Simulation summary

TiMo2NiGe8 (space group No. 6) (-3% biaxial strain in the (010) plane) was studied in DFT (PBE), where its d_max from Ti to its first coordination shell equals 2.706 angstrom and its strain along the (010) plane normal equals 2.329 %.
Within DFT (PBEsol), NbTi3C4 (space group No. 47) (+2.4% biaxial strain in the (001) plane) is found to have a d_max from Ti to its first coordination shell of 2.220 angstrom and a strain along the (001) plane normal of -1.240 %.
WTiO4 (space group P21/c) (+1% uniaxial strain along [100]) was studied in DFT (PBE), where its d_max from Ti to its first coordination shell equals 2.048 angstrom and its ⟨ε⊥⟩ equals -0.294 %.
Within DFT (LDA), ZrTiO4 (space group No. 65) is found to have a d_max from Ti to its first coordination shell of 1.979 angstrom.
Within DFT (LDA), TiW3 (space group P2/m) (-0.75% uniaxial strain along [001]) is found to have a d_max from Ti to its first coordination shell of 2.735 angstrom and a ⟨ε⊥⟩ of 0.260 %.
Within DFT (r2SCAN), Ti4FeS8 (space group No. 12) (at 2.5 GPa) is found to have a d_max from Ti to its first coordination shell of 2.448 angstrom and a ΔV/V0 of -2.864 %.
Ti2N2O (space group No. 36) (+2% uniaxial strain along [100]) was studied in DFT (PBEsol), where its d_max from Ti to its first coordination shell equals 1.918 angstrom and its ⟨ε⊥⟩ equals -0.887 %.
Ti2Si2N4SO (space group No. 8) (-0.5% biaxial strain in the (001) plane) was studied in DFT (PBE), where its d_max from Ti to its first coordination shell equals 2.259 angstrom and its strain along the (001) plane normal equals 0.105 %.
TiSiO4 (space group No. 5) (+1% biaxial strain in the (010) plane) was studied in DFT (PBEsol), where its d_max from Ti to its first coordination shell equals 1.821 angstrom and its strain along the (010) plane normal equals 0.383 %.
Within DFT (PBEsol), Hf2TiO6 (space group No. 71) (at 2 GPa) is found to have a d_max from Ti to its first coordination shell of 2.121 angstrom and a ΔV/V0 of -0.747 %.
B27 TiSi (+3% uniaxial strain along [010]) was studied in DFT (PBE), where its d_max from Ti to its first coordination shell equals 2.742 angstrom and its ⟨ε⊥⟩ equals -0.819 %.
Within DFT (r2SCAN), Hf2ZrTi2N5 (space group No. 44) (-1.6% biaxial strain in the (100) plane) is found to have a d_max from Ti to its first coordination shell of 2.215 angstrom and a strain along the (100) plane normal of 1.028 %.
Within r2SCAN+D3(BJ), TiSiP2I2 (space group Pm) (at 2 GPa) is found to have a d_max from Ti to its first coordination shell of 2.898 angstrom and a ΔV/V0 of -8.854 %.
Within DFT (PBEsol), Ti3VO8 (space group Cmmm) is found to have a d_max from Ti to its first coordination shell of 1.983 angstrom.
Pb2ZrTiO6 (space group Pmm2) (+2.4% biaxial strain in the (010) plane) was studied in DFT (PBE), where its d_max from Ti to its first coordination shell equals 2.107 angstrom and its strain along the (010) plane normal equals -1.596 %.
TiTaMo4 (space group No. 38) was studied in DFT (PBE), where its d_max from Ti to its first coordination shell equals 3.208 angstrom.
Within DFT (PBE), TiPdSi2 (space group No. 31) is found to have a d_max from Ti to its first coordination shell of 3.354 angstrom.
TiV2NbO8 (space group Cmm2) was studied in DFT (PBE), where its d_max from Ti to its first coordination shell equals 2.052 angstrom.
Within PBE+D3(BJ), Hf3TiTe8 (space group No. 10) (+1.5% biaxial strain in the (001) plane) is found to have a d_max from Ti to its first coordination shell of 2.798 angstrom and a strain along the (001) plane normal of -0.680 %.
Within DFT (PBEsol), Ti4Nb4C5 (space group No. 8) (+1.2% biaxial strain in the (001) plane) is found to have a d_max from Ti to its first coordination shell of 2.163 angstrom and a strain along the (001) plane normal of -0.952 %.
Within DFT (PBEsol), Pb2TiSnO6 (space group Pmm2) (+0.75% biaxial strain in the (001) plane) is found to have a d_max from Ti to its first coordination shell of 2.038 angstrom and a strain along the (001) plane normal of -0.871 %.
Hf2TiN3 (space group No. 71) was studied in DFT (PBEsol), where its d_max from Ti to its first coordination shell equals 2.206 angstrom.
Within DFT (PBE), brookite TiO2 (space group Pbca) (-0.5% uniaxial strain along [010]) is found to have a d_max from Ti to its first coordination shell of 2.093 angstrom and a ⟨ε⊥⟩ of 0.172 %.
Within DFT (PBE), Ti3Nb (space group No. 44) (-2% biaxial strain in the (100) plane) is found to have a d_max from Ti to its first coordination shell of 2.996 angstrom and a strain along the (100) plane normal of 1.423 %.
ZrTiSi2 (space group Pmc21) (+2% uniaxial strain along [001]) was studied in DFT (r2SCAN), where its d_max from Ti to its first coordination shell equals 2.855 angstrom and its ⟨ε⊥⟩ equals -0.525 %.
Within DFT (LDA), TiNbN2 (space group No. 12) (-1.6% uniaxial strain along [100]) is found to have a d_max from Ti to its first coordination shell of 2.127 angstrom and a ⟨ε⊥⟩ of 0.482 %.
Within DFT (PBEsol), tetragonal BaTiO3 (space group P4mm) (-1.5% biaxial strain in the (100) plane) (remark: doubtful) is found to have a d_max from Ti to its first coordination shell of 2.135 angstrom.
Within DFT (r2SCAN), Nb2WTiO8 (space group No. 6) (-0.8% biaxial strain in the (001) plane) is found to have a d_max from Ti to its first coordination shell of 2.017 angstrom and a strain along the (001) plane normal of 0.946 %.
TiVO4 (space group Cmmm) (+4.5% uniaxial strain along [001]) was studied in DFT (PBE), where its d_max from Ti to its first coordination shell equals 1.989 angstrom and its ⟨ε⊥⟩ equals -1.754 %.
Ti2SiGe (space group No. 47) was studied in DFT (PBEsol), where its d_max from Ti to its first coordination shell equals 2.875 angstrom.
Within DFT (LDA), Ti2GaAl (space group Pmm2) (+3% uniaxial strain along [100]) (remark: doubtful) is found to have a d_max from Ti to its first coordination shell of 2.845 angstrom.
TiTaSi4 (space group No. 22) (at 4 GPa) was studied in DFT (PBE), where its d_max from Ti to its first coordination shell equals 3.206 angstrom and its ΔV/V0 equals -2.348 %.